Calculated properties

lutetium gallium aluminum oxide (LuGaAl2O6) [C2/m]
functional: SevenNet-0+D3(BJ) (machine-learned potential)
compression modulus: 152 GPa

molybdenum zirconium nitride (Mo3Zr2N5) [R-3m]
functional: PBE
density of states within about 0.2 eV of the Fermi energy: 0.513 states/eV per atom

lithium iron platinum oxide (Li3Fe3PtO8) [R-3m]
functional: HSE06
remark: not the ground state
magnetic moment: 1.00 Bohr magnetons per atom

CoAl3 intermetallic [R-3m]
functional: PET-OMat-S (machine-learned potential)
formation energy from the elements: -0.17 eV/atom
experiment: CoAl3 (phase not stated): formation enthalpy -36.4 kcal/mol (298 K)

In2Cd intermetallic [I4/mmm]
functional: LDA
remark: doubtful
average Fermi velocity: 12.44 10⁵ m/s

cadmium tin oxide (CdSn5O6) [Cm]
functional: PBE+D3(BJ)
cell volume per atom: 17.4 A^3/atom

copper diiodide [P42/nmc]
functional: r²SCAN+D3(BJ)
compression modulus: 20 GPa

WSSe [P-6m2], ordering with P-6m2 symmetry, 35% of pairs unlike
functional: GFN1-xTB (tight binding)
cell volume per atom: 17.8 A^3/atom